According to rVV10, GaBr2I (C2/m) (remark: doubtful) has a directional harmonic mean hole mass ⟨1/mh*⟩⁻¹ of 4.750 m₀.

According to DFT-r2SCAN, Na2MgCdAs2 (P-4m2) has a directional harmonic mean hole mass ⟨1/mh*⟩⁻¹ of 0.219 m₀.

According to DFT-r2SCAN, Ba2Cu2HfSeS4 (C2/m) (remark: doubtful: the gap is so narrow that the bands may be inverted) has a directional harmonic mean hole mass ⟨1/mh*⟩⁻¹ of 0.609 m₀.

At the DFT-r2SCAN level, In2SiGeO7 (Imma) (remark: doubtful) shows a directional harmonic mean hole mass ⟨1/mh*⟩⁻¹ of 4.416 m₀.

At the DFT-r2SCAN level, NaSnAs (R3m) shows a directional harmonic mean hole mass ⟨1/mh*⟩⁻¹ of 0.393 m₀.

According to DFT (LDA), NaRhS2 (R-3m) has a directional harmonic mean hole mass ⟨1/mh*⟩⁻¹ of 1.158 m₀.

According to SCAN+rVV10, Ba2PdO4 (Cmmm) has a directional harmonic mean hole mass ⟨1/mh*⟩⁻¹ of 1.153 m₀.

At the r2SCAN+D3(BJ)-ATM level, Sb2OSSe (C2/m) shows a directional harmonic mean hole mass ⟨1/mh*⟩⁻¹ of 0.945 m₀.